DFT results

PBEsol run on (100)-oriented monoclinic AlPt5 surface (space group C2/m), slab thickness = 17.2 Å finished: DOS within ~0.2 eV of E_F = 0.817 states/eV per atom
LDA+U run on ScZnVO4 (space group Imma), S substituting for O (next to 2 Sc, 1 V and 1 Zn), 1 in 16 finished: total magnetization of the cell = 8 μ_B, highest spin magnetic moment among all atomic sites = 1.864 μ_B